DFT results

the gas-phase dissociation MgH(vinyl)⁻ → MgH⁻ + C2H3 was studied in ωB97M-V//ωB97X-D3(BJ) (remark: not checked against measurements), where its D(0 K) equals 2.37 eV. Within r2SCAN+rVV10//rev-vdW-DF2, the reaction Si2H6* + Br* → SiH3SiH2* + HBr* on Si/Ti-terminated C54-TiSi2(131) (axes a < b < c) (remark: not checked against measurements; an adsorbate has partly split) is found to have a ΔrE for separately adsorbed species of 1.51 eV.